First-principles data

Q: What does HSE06-D3//r2SCAN+rVV10 give for pyridine adsorbed on amorphous Si3N4 with 4.3 F and 4.3 NH per nm² (molecularly adsorbed at 0.86 per nm²) (remark: not checked against measurements; one small patch, and a learned potential made the glass; the surface is metastable, as it has a lower form)?
A: The ΔE_ads (negative means binding) is -1.00 eV.

Q: What does rev-vdW-DF2 give for the reaction Ta((CH3)3CN)(N(CH3)2)3* → Ta(CH3C(CH2)(CH3)N)(N(CH3)2)3* + H* on N-terminated ε-TaN(10-11) (remark: this method missed its lab check)?
A: The E_a from the adsorbed reactant is 0.43 eV and the transition-state energy relative to the gas-phase reactant is -3.61 eV.

Q: What does ωB97X-D3(BJ) give for the gas-phase ligand exchange Rh(acac)(cod) + AlCl3 → Rh(cod)Cl + Al(acac)Cl2 (acac: acetylacetonate, cod: 1,5-cyclooctadiene)?
A: The length of the first reactant's rhodium–oxygen bond undergoing reaction is 2.05 Å, the Mayer bond index for the Rh-O bond that reacts in the first reactant is 0.70, the Hirshfeld atomic charge on rhodium in reactant 1 is 0.34 e, the length of the aluminum–chlorine bond that reacts in the second reactant is 2.07 Å, the Mayer bond index for the Al-Cl bond that reacts in the second reactant is 1.27 and the Hirshfeld charge on Al in the second reactant is 0.54 e.

Q: What does DD-PBE0 on HSE06 geometries give for a nearest-neighbor Nb_Zr–F_i pair in monoclinic zirconia (charge -2, spin 1, about C1 symmetry, nucleus: Nb with 7 O at 2.07 to 2.35 Å, part of the defect and with the most spin)?
A: The site spin magnetisation (Voronoi-cell integration) is 1.439 electrons.

Q: What does hybrid DFT (HSE06) give for a nearest-neighbor Fe_Ga–N_i pair in gallium nitride (charge 0, spin 2, about Cs symmetry, nucleus: Fe with 5 N at 1.77 to 2.06 Å, part of the defect and with the most spin) (remark: transition-metal guests' couplings missed their lab check; the orbital term is left out, and may be large)?
A: The isotropic hyperfine constant a of iron-57 is -15.3 MHz and the anisotropic ⁵⁷Fe hyperfine coupling constant b (A∥ = a + 2b) is -3.22 MHz.

Q: What does harmonic transition-state theory on r2SCAN+rVV10//rev-vdW-DF2 give for the reaction Ru(dmpd)2* → Ru(dmpd)* + dmpd* on Ru(10-15) precovered with 5.9 O per nm² (1.69 nm² cell, dmpd: 2,4-dimethylpentadienyl) (remark: the same calculation in rev-vdW-DF2 missed its lab check on clean surfaces' barriers; the layer rearranges into a higher form than its reference, and a lower one may exist; the search may have missed a lower arrangement of the layer; only an estimate, as no saddle converged; may be too fast, as any rise to the separated fragments isn't counted; DFT didn't follow the whole path)?
A: The log10(k_1/s⁻¹), forward step, T = 200 °C is 6.7, the log10(k_1/s⁻¹), forward step, T = 300 °C is 8.1, the log10(k_1/s⁻¹), forward step, T = 400 °C is 9.0 and the log10 of the reactive sticking coefficient at 300 °C, neglecting site blocking by the layer is 0.0.

Q: What does r2SCAN-D4//ωB97X-D3(BJ) give for gaseous CoH(iPr-amd)⁺ (quintet, cation of: (N,N'-diisopropylacetamidinato)hydridocobalt) (remark: the triplet is spin-contaminated, so the true gap may differ much; a ground state's spin is unsure)?
A: The triplet energy relative to the quintet (without ZPE) is 0.21 eV.

Task: estimate the DD-r2SCAN result for a nearest-neighbor In_Si–Te_Si pair in silicon (net spin moment: 0 μB for charge +1, 1 μB for charge 0) (remark: depends on the cell's size; from an extrapolated curve; such barriers missed their lab check, and real ones can be far lower).
Answer: classical barrier for electron capture at charge state +1 (configuration-coordinate diagram) 0.12 eV

Q: What does r2SCAN-D4/SMD//B3LYP-D4 give for the aqueous cleavage of the Si-O bond of Si(OH)F2-OH by H2F3⁻ (3 further explicit waters, etchant at 1 mol/L, associative path) (remark: this method missed its lab check)?
A: The Δ‡G at 25 °C (greatest increase from the reactants or any preceding local minimum) is 31.0 kJ mol⁻¹ and the log10(k_Eyring/s⁻¹) per bond at 25 °C with 1 mol/L etchant is 7.4.

Q: What does HSE06 + one-dimensional multiphonon theory give for a nearest-neighbor Si_C–F_i pair in 4H-silicon carbide (at a cubic (k) C lattice site, total spin moment 0 μB in the +3 charge state and 1 μB in the +2 charge state) (remark: one charge is never the lowest (negative U); the repulsion is overstated; such values missed their lab check badly, and real capture can be far faster)?
A: The hole trapping cross-section at 300 K, direct multiphonon mechanism, trap charge +2 before capture is 3.8e-21 cm², the hole trapping cross-section at 150 K, direct multiphonon mechanism, trap charge +2 before capture is 4.7e-23 cm², the hole trapping cross-section at 450 K, direct multiphonon mechanism, trap charge +2 before capture is 3e-20 cm², the direct multiphonon rate coefficient for hole capture at T = 300 K into the defect with initial charge q = +2 is 3.4e-14 cm³/s and the local Arrhenius activation energy of the cross-section for capturing a hole at charge +2, near 300 K is 0.15 eV.

Q: What does hybrid DFT (HSE06) give for Cr on Al's site in rhombohedral LaAlO3 [R-3c] (in its lowest form at each charge) (remark: rough, as the host's stress is far from linear; the supercell may bias an open shell's anisotropy; not checked against measurements)?
A: The lowest principal elastic dipole moment at charge 0 (positive sign: defect expands the lattice) is 4.7 eV, the median of the three elastic dipole tensor eigenvalues for the defect with charge 0 (positive when the crystal tends to expand) is 5.9 eV and the maximum eigenvalue of the elastic dipole tensor P_ij for q = 0 (positive = expansive) is 5.9 eV.

Task: estimate the ωB97M-V/C-PCM//B3LYP-D4 result for the GeH2(SiH3)-H + H2SO5 reaction (aqueous Ge-H oxidation, cluster model of SiGe) (one-step oxidation by 1 molar preassociated etchant with 3 added explicit waters) (remark: this method missed its lab check; probably too high, as this functional overestimates saddles with a long O-O bond).
Answer: TS free energy vs. isolated reactants (Ge-O and H-O made, Ge-H and O-O broken, with H transfer) at 25 °C 148.6 kJ mol⁻¹